Calculated properties

## P42/nmc-phase HfO2 with 6.25% Si cation substitution and uncompensated vacancies on 3.12% of the O sites, stress-free, one quasi-random Hf30Si2O62 cell
r2SCAN+rVV10 results
remark: the tetragonal cell is distorted, and is tetragonal only on average
density: 10.174 g/cm³